Computed values

At the r2SCAN+rVV10 with HSE06 band edges level, interstitial Sc in ScI3 [R-3] (remark: further charges may be stable) shows a no-phonon line energy for electron trapping by the defect in charge state +3 of 1.64 eV, a relaxation energy E_rel (electron capture, initial charge +3) of 0.15 eV, an average phonon energy for electron capture in charge state +3 of 23 meV, a Huang–Rhys factor S (lower bound, electron capture, q = +3) of 6.5, a classical barrier for nonradiative electron capture in the +3 charge state of 3.82 eV and a luminescence peak if a centre of charge +3 captures an electron radiatively of 1.50 eV.

At the r²SCAN level, the complex formed by substitutional Cu on the Ga site and substitutional Sn on the Ga site in gallium arsenide (GaAs) shows an E(0/1-) - E_VBM of 0.20 eV.

At the r2SCAN with HSE06 band edges level, substitutional Cu on the Li site in antifluorite lithium oxide (in the growth that favours it most) shows a ΔHf (EF = E_VBM + Eg/2) of 1.23 eV.

According to HSE, the TiVO₄(1 1 0) surface [C2/m] (terminated by O over O and V, from the bulk band edges) has a conduction band minimum below the vacuum level of 4.32 eV.

At the r2SCAN+rVV10 level, Ta₂PdSe₂S₄ [C2/m] shows a calculated band gap including spin-orbit coupling of 0.00 eV.

At the HSE level, substitutional Ti on the Ta site in Sr₂CoTaO₆ [Fm3̄m] (remark: further charges may be stable) shows an E(0/1-) - E_VBM of 0.93 eV and an E_CBM - E(0/1-) of 3.05 eV.

According to r²SCAN, the Cr₃GaC(1 0 0) surface [Pm3̄m] (terminated by Cr₂C over CrGa) has a workfunction of 4.34 eV.

At the r²SCAN level, the (1 0 0) surface plane of dysprosium chromate (DyCrO₄) [I4₁/amd] (terminated by O over DyCrO₂) shows a surface energy per unit area of 0.61 J/m2.

At the HSE level, a missing B atom in CaSi(BO₃)₂ [R3̄] shows an E(1-/2-) - E_VBM of 3.65 eV, an E_CBM - E(1-/2-) of 4.20 eV, an E(2-/3-) - E_VBM of 3.98 eV and an E_CBM - E(2-/3-) of 3.87 eV.

According to PBE0, the complex formed by substitutional C on the N site and Si on the N site in beta-silicon nitride (remark: the host may rearrange around C_N–Si_N(+4); C_N–Si_N(+4) may not be converged) has a metastable E(4+/3+) - E_VBM of 0.46 eV.

At the HSE level, the beta-tungsten trioxide(1 1 0) surface [Pbcn] (terminated by WO over 2 O, from the bulk band edges) shows a conduction band minimum below the vacuum level of 6.63 eV. Experimentally, WO3 (P21/c) has an electron affinity of 6.4 eV.

At the r2SCAN with HSE06 band edges level, substitutional Si on the Ga site in Ga₄TiO₈ [C2/m] (site 4i at 0.46 0 0.29) (remark: further charges may be stable) shows a no-phonon line energy for hole trapping by the defect in charge state 0 of 3.49 eV, a reorganisation energy λ for hole capture by a centre of charge 0 of 0.89 eV, a mean phonon energy of the q → q + 1 hole-capture transition with q = 0 of 76 meV, a lower bound on the Huang–Rhys factor S for hole capture in charge state 0 of 11.6, a classical barrier ΔEb for non-radiative hole capture in the 0 charge state of 1.90 eV and an Eem (radiative h⁺ capture, initial charge 0) of 2.60 eV.

According to r2SCAN+rVV10 with HSE06 band edges, substitutional Li on the Zn site in zinc telluride (ZnTe) has an E(0/1-) - E_VBM of 0.07 eV and an E_CBM - E(0/1-) of 2.25 eV. As measured, ZnTe (F-43m) has a defect level above the valence band of 0.06 eV (for Li, acceptor, Zn site, ionization energy) and a defect level above the valence band of 60.5 meV (for Li, acceptor).

At the HSE level, the complex formed by substitutional F on the O site and substitutional Hf on the Al site in sapphire (alumina) (remark: some electrons of F_O–Hf_Al(-4) may be the host's own) shows a spin magnetic moment in the -4 charge state of 0 Bohr magnetons.

At the r2SCAN with HSE06 band edges level, Mg on the Sr site in double perovskite strontium magnesium molybdate [I4/m] shows an E(2+/0) - E_VBM of 0.79 eV and an E_CBM - E(2+/0) of 2.75 eV.

According to r²SCAN, the (100) surface of zinc-blende ZnSe [F-43m] (ending in half a plane of Zn over Se) has a surface energy per unit area of 0.60 J/m2. Measurements on ZnSe (F-43m) find a surface energy of 0.6 J/m² ((110) face, fracture energy, fracture experiments).